Calculated properties

According to r2SCAN, InZr4N3 (P6_3/mmc, no. 194) has an elastic constant (C11) of 339 GPa, an elastic constant (C12) of 105 GPa, an elastic constant (C13) of 118 GPa, an elastic constant (C33) of 297 GPa and an elastic constant (C44) of 120 GPa. At the r2SCAN level, Y8P4Se3 (C2/m, no. 12) shows an elastic constant (C11) of 188 GPa, an elastic constant (C12) of 26.0 GPa, an elastic constant (C13) of 28.2 GPa, an elastic constant (C22) of 183 GPa, an elastic constant (C23) of 30.8 GPa and an elastic constant (C33) of 182 GPa. At the r2SCAN+rVV10 level, Tl2Hg3Te4 (C2/c) shows an elastic constant (C46) of 5.5 GPa. At the r2SCAN level, La3InO6 (Cmc2_1, no. 36) shows an elastic constant (C11) of 186 GPa, an elastic constant (C12) of 74.5 GPa, an elastic constant (C13) of 83.7 GPa, an elastic constant (C22) of 187 GPa, an elastic constant (C23) of 78.8 GPa and an elastic constant (C33) of 233 GPa. According to r2SCAN+rVV10, C10H16Cl4N6Pd (P-1) has an elastic constant (C24) of 3.2 GPa, an elastic constant (C25) of 0.0 GPa, an elastic constant (C26) of -1.5 GPa, an elastic constant (C34) of 6.5 GPa, an elastic constant (C35) of -1.9 GPa and an elastic constant (C36) of -0.5 GPa. At the r2SCAN+rVV10 level, CrSeS (P-6m2, no. 187) shows an elastic constant (C11) of 137 GPa, an elastic constant (C12) of 37.3 GPa, an elastic constant (C13) of 13.6 GPa, an elastic constant (C33) of 36.4 GPa and an elastic constant (C44) of 8.4 GPa. According to r2SCAN, Ca3Au2Si3 (Cmcm, no. 63) has an elastic constant (C44) of 34.8 GPa, an elastic constant (C55) of 51.1 GPa and an elastic constant (C66) of 37.3 GPa. At the r2SCAN+U level, Ag3Ni(PO4)2 (C2/m, no. 12) (remark: elastically unstable) shows an elastic constant (C46) of 22.4 GPa.